- tetragonal SnHg3Se4 [I-42m, tetragonal], (100) facet, 6.3 Å thick: r2SCAN meta-GGA mean distance to the nearest neighbour 2.480 Å, distance between the film's outermost nuclei 6.458 Å, shortest distance between two atoms 2.452 Å
- tetragonal ScRhNi2B [P4/mmm, tetragonal], neutral rhodium vacancy defect, 30-atom host supercell: DFT (PBEsol) density of states within about 0.4 eV of the Fermi level 0.458 states/eV per atom
- trigonal Zr3Ti3GeSi2 [P31m, trigonal], neutral zirconium vacancy defect, 27-atom host supercell: DFT (PBEsol) density of states within about 0.4 eV of the Fermi level 0.842 states/eV per atom
- delafossite ScCuO2 [R-3m, rhombohedral], iron-on-copper substitution, 1 out of 7: PBEsol+SOC net spin moment of the cell 2.998 μB, largest spin moment on one atom 2.894 μB, largest orbital moment on one atom, in size 1.424 μB
- trigonal Ca3SeTe2 [P-3m1, trigonal]: r2SCAN meta-GGA calculated band gap 1.9 eV
- monoclinic Mo4ReS8Se2 [Cm, monoclinic], two-dimensional crystal, 1 ML: optB86b-vdW calculated band gap 0.0 eV
- monoclinic SnGeIn4Te8 [C2/m, monoclinic], two-dimensional crystal, 2L: r2SCAN meta-GGA ionization potential 5.1 eV
- chalcopyrite AgInS2 [I-42d], Re substituting for In, 1 in 8: HSE06 hybrid DFT substitution energy 3.2 eV
- tetragonal Cs2NaLaBr4Cl2 [I4/mmm, tetragonal]: DFT (PBEsol) (remark: doubtful) electron effective mass 1.70 m_e
- cubic RuIr3 [Pm-3m, cubic], neutral ruthenium vacancy defect, 32-atom host supercell: r2SCAN meta-GGA mean outward shift of the defect site's first shell of neighbours -0.006 Å, largest shift of a host atom 0.006 Å
- orthorhombic ordered Si0.5Ge0.5O2 [Cmmm, orthorhombic], vanadium-on-silicon substitution, 1 out of 4: r2SCAN meta-GGA (remark: doubtful: it includes the strain energy of another functional's geometry) substitution energy 0.7 eV
- rhombohedral Sc4Zn3Si [R-3m, rhombohedral], neutral antisite silicon on the zinc sublattice (next to 8 Sc and 6 Zn), relative to the pure elements, supercell of 32 atoms: TM (remark: doubtful: it includes the strain energy of another functional's geometry) formation energy -0.8 eV
- AuCu2NiSn2 [C2/m]: DFT (PBEsol) formation energy -0.1 eV/atom
- rhombohedral SrTl2O2 [R-3m, rhombohedral], two-dimensional crystal, 3L: HSE06+D3 cleavage energy 0.3 J/m2
- Ba4SSe3 [Pmmm]: HSE06 hybrid DFT lattice constant a 4.649 Å, lattice constant b 6.584 Å, lattice constant c 9.308 Å
- monoclinic RbCo3O6 [C2/m, monoclinic]: WC density of states within about 0.2 eV of the Fermi level 0.694 states/eV per atom, spin polarisation near the Fermi level -82.46 %, largest spin moment on one atom 0.496 μB
- rock-salt AmAs: rVV10 density of states within about 0.4 eV of the Fermi level 2.488 states/eV per atom, spin polarisation near the Fermi level 91.62 %, largest spin moment on one atom 5.975 μB
- WMo4S4Se6, bromine-on-selenium substitution (site 1 of 6) in a sheet, 1 out of 12: r2SCAN meta-GGA (remark: doubtful) substitution energy 1.2 eV
- tetragonal SrGa6 [P4/mmm, tetragonal]: optB88-vdW (remark: doubtful: it includes the strain energy of another functional's geometry) formation energy -0.3 eV/atom
- V2IrTe6 [C2/m], (110) surface, 7.7 Å film: HSE06 hybrid DFT density of states within about 0.2 eV of the Fermi level 0.198 states/eV per atom, spin polarisation near the Fermi level 35.74 %, largest spin moment on one atom 2.302 μB
- LaPdAuSn2 [P21/m]: DFT (PBEsol) volume 23 Å³/atom
- cubic K2GeF6 [Fm-3m, cubic], (110) facet, 5.8 Å thick: r2SCAN meta-GGA electron affinity 1.6 eV
- tetragonal La2Pd3InSn4 [P-4m2, tetragonal], neutral native indium interstitial, relative to the pure elements, supercell of 30 atoms: r2SCAN+SOC (remark: doubtful: it includes the strain energy of another functional's geometry) formation energy 3.5 eV
- GeSi3C3Sn [Amm2]: HSE06 hybrid DFT density of states within about 0.2 eV of the Fermi level 0.066 states/eV per atom